DFT results

Formula; Symmetry; Theory; Remark; Compression modulus [GPa]
Sc2Mo2C3; C2/m; PET-OMat-S (machine-learned potential); -; 165
Mn3Sn2; R-3m; MACE-MPA-0 (machine-learned potential); not the ground state; 50
In7P6As; Cm; PBEsol; -; 65
MnSnNi6; Fm-3m; PBEsol; -; 191
AlGa3Sn4Te4; Pm; r2SCAN+D3(BJ); -; 27
Ba2IrO3; Immm; PBEsol; -; 112
La2YGa6; R-3m; HSE06; -; 74
Hf5C4N; Immm; PBEsol; -; 256
TiRuIr2O8; Imm2; PBEsol; -; 277
Sr2MgAg; P4/mmm; PBEsol; -; 26
AuF2; Cmce; rVV10; -; 44
ScMo2In4; I4/mmm; HISS; -; 130
Mn2VCo6Ge3; Immm; PBEsol; -; 222
SnGe3Se3Te; R3m; PBEsol; -; 46
Hg3TeSe2; Cmc21; PET-OMAD-S (machine-learned potential); -; 45
NbV2Ir5; Amm2; PBEsol; -; 319